Simulation summary

* Fe3PtPd2 (P4/mmm): DFT (PBE) formation energy per atom -0.12 eV atom⁻¹
* monoclinic ordered Zr₀.₅Ti₀.₅O₂ (C2/m): DFT (PBEsol) cell volume per atom 13.2 Å³ per atom
* Ti2V2Si3Ge (Fmm2): DFT (PBEsol) crystallographic density Dx 5.271 g/cm3, ⟨dNN⟩ 2.583 Å, lattice constant a 5.645 Å, cell parameter along the b axis 8.098 Å, lattice parameter c 9.772 Å, average distance from Ge to its 12 nearest neighbors 2.716 Å
* ZnSnI₂Br₄, free-standing 2D crystal: PET-OMAD-S (machine-learned potential) (remark: doubtful: the cell and its end members may not have kept one structure) alloy formation energy referenced to the corresponding ZnSnBr₆ and ZnSnI₆ sheets 4.124 meV atom⁻¹
* 1T-nickel ditelluride: revPBE density of states within about 0.4 eV of the Fermi energy 0.513 states/eV per atom
* PbCl2-type barium chloride, (001) face, 18.7 Å film: r2SCAN meta-GGA (remark: doubtful: it includes the strain energy of another functional's geometry) surface energy γ 0.32 J m-2
* D022-TiGa₃: DFT (PBE) density of states within about 0.2 eV of the Fermi energy 0.373 states/eV per atom, average vF 5.409 10⁵ m/s
* orthorhombic FeCoPd₂ (Pmmm), (110) face, 6.6 Å film: DFT (PBE) net spin moment 1.44 μB per atom
* cubic InW (Pm-3m): r2SCAN meta-GGA density of states within about 0.4 eV of the Fermi energy 0.892 states/eV per atom, ΔH_mix from the Im-3m end members W and In 965.2 meV atom⁻¹
* orthorhombic BaSi (barium monosilicide) (Cmcm), (100) face, 5.0 Å film: optB88-vdW electron work function 0.39 eV
* TaC (tantalum monocarbide), (001)-oriented slab, about 13 Å thick, with Zr for the outermost Ta: DFT (PBE) density of states within about 0.2 eV of the Fermi energy 0.306 states/eV per atom
* MoRuNi (C2/m): r²SCAN+rVV10 density of states within about 0.2 eV of the Fermi energy 1.004 states/eV per atom
* VSnSSe3 (Cm): PBE+D3(BJ) average layer spacing d_avg 5.659 Å
* cubic ordered Ta₀.₅Nb₀.₅Co₂ (F-43m), neutral missing niobium atom, 24-atom cell, from the pure elements: MACE-MPA-0 (machine-learned potential) E_f 2.83 eV
* HfTa2C3 (P-3m1), neutral Ta-on-Hf antisite, 24-atom cell, from the pure elements: DFT-LDA (remark: doubtful: it includes the strain energy of another functional's geometry) E_f 1.01 eV
* hexagonal close-packed aluminum, substitutional indium, 1 in 48: r2SCAN meta-GGA lattice constant a 2.825 Å, lattice parameter c 4.674 Å, avg. dopant–NN distance (12 neighbors) 2.903 Å, atomic volume change ΔΩ/Ω0 1.315 %